Computed values

A neutral Al vacancy in Mg2NiAl3 in P63/mmc (36-atom cell, from the pure elements) was studied in MACE-MPA-0 (machine-learned potential), where its defect formation energy equals 0.74 eV. Within HLE17, an isolated sheet of NbW₄S₅Se₅ (remark: doubtful) is found to have a work function of 6.91 eV. Within r2SCAN meta-GGA, the (001) surface plane of GdNi₄As₂ in P4₂/mnm, tetragonal (9.3 Å film) is found to have a net moment of 1.07 μB per atom. A thin (010)-oriented layer of K₂NaGaAs₂ (about 7 Å thick, with Cs for the outermost K) was studied in PBEsol+D3(BJ), where its ionization potential equals 1.69 eV.